Compound & Symmetry & System & Method & Remark & Formation energy [eV] \\
\hline
YSc3Al4N8 & Cm & neutral N vacancy (site 6 of 8), 48-atom cell, from the pure elements & PBEsol & - & 3.92 \\
SnSi$_6$C$_7$ & R3 & neutral interstitial C, 28-atom cell, from the pure elements & WC & doubtful: it includes the strain energy of another functional's geometry & 5.61 \\
Bi3AsSe2 & C2/c & neutral Se vacancy (site 2 of 2), 36-atom cell, from the pure elements & optB86b-vdW & doubtful: it includes the strain energy of another functional's geometry & 0.76 \\
ScTi4Rh5 & P4/mmm & neutral Ti-on-Rh antisite (site 2 of 3), 40-atom cell, from the pure elements & r2SCAN-L & doubtful: it includes the strain energy of another functional's geometry & 1.98 \\
Fe$_2$ThGe$_2$ & I4/mmm & neutral Fe-on-Ge antisite defect, 25-atom cell, from the pure elements & PBEsol & - & 1.79 \\
GaNa$_5$Ge$_2$ & P2$_1$/m & neutral missing Ge atom (7-fold site), 32-atom cell, from the pure elements & LDA & doubtful: it includes the strain energy of another functional's geometry & 1.30 \\
Pd$_9$Fe$_2$Nb & P4/mmm & neutral missing Pd atom (site 1 of 4), 48-atom cell, from the pure elements & PET-OMat-S (machine-learned potential) & not the ground state & 1.92 \\
B$_4$P$_2$AsSb & P-4m2 & neutral missing P atom, 32-atom cell, from the pure elements & LDA & doubtful: it includes the strain energy of another functional's geometry & 4.63 \\
Mo$_2$S$_2$SeTe & R3m & neutral Mo-on-S antisite defect (site 2 of 2), 24-atom cell, from the pure elements & HSE06 & doubtful: it includes the strain energy of another functional's geometry & 5.50 \\
YZnSbO & P4/nmm & neutral Sb interstitial, 32-atom cell, from the pure elements & PBEsol & - & 2.73 \\
AlRuNbMg & F-43m & neutral Mg-on-Ru antisite defect, 32-atom cell, from the pure elements & SCAN & doubtful: it includes the strain energy of another functional's geometry & 4.76 \\
BaBiBO4 & P-1 & neutral O vacancy (site 1 of 3), 28-atom cell, from the pure elements & rSCAN & doubtful: it includes the strain energy of another functional's geometry & 5.88 \\
NaSr4B3N6 & Im-3m & neutral Sr interstitial, 28-atom cell, from the pure elements & r²SCAN & doubtful & 5.91 \\
Ba3Au4Al4 & I-42m & neutral Au interstitial, 33-atom cell, from the pure elements & HSE06 & doubtful: it includes the strain energy of another functional's geometry & 0.45 \\
Ti5TaIr2 & P-4m2 & neutral Ti vacancy (site 2 of 2), 32-atom cell, from the pure elements & optPBE-vdW & doubtful: it includes the strain energy of another functional's geometry & 2.34 \\
RuScBa$_2$O$_6$ & Fm-3m & neutral interstitial Ba, 30-atom cell, from the pure elements & PBEsol & not the ground state & 7.25 \\
PdCr$_2$Te$_6$ & - & neutral missing Cr atom in a sheet, 36-atom cell, from the pure elements & PET-OMat-S (machine-learned potential) & - & 1.80 \\
AuPd$_3$Ca$_2$Si$_4$ & P-4m2 & neutral Pd-on-Ca antisite defect, 30-atom cell, from the pure elements & r²SCAN & doubtful: it includes the strain energy of another functional's geometry & 2.41 \\
CaTiO$_3$ (calcium titanium oxide) & Imma & neutral missing Ti atom, 40-atom cell, from the pure elements & PBEsol & - & 15.66 \\
Sn$_2$AgSb$_3$ & Cc & neutral missing Sb atom (site 3 of 3), 36-atom cell, from the pure elements & HSE06 & doubtful: it includes the strain energy of another functional's geometry & 0.84 \\
BaTiV2O8 & C2/m & neutral V-on-Ti antisite, 48-atom cell, from the pure elements & r2SCAN+D3(BJ) & - & 2.40 \\
Al$_8$Mo$_2$TaTi & Imm2 & neutral missing Al atom (next to 6 Al, 3 Mo, 1 Ta and 2 Ti), 36-atom cell, from the pure elements & r²SCAN & - & 1.90 \\
ZnCdSeTe & I2$_1$2$_1$2$_1$ & neutral Te-on-Zn antisite defect, 32-atom cell, from the pure elements & rev-vdW-DF2 & doubtful: it includes the strain energy of another functional's geometry & 2.67 \\
AlGa$_5$N$_6$ & C222 & neutral missing Ga atom (site 2 of 3), 24-atom cell, from the pure elements & PBEsol & - & 7.25 \\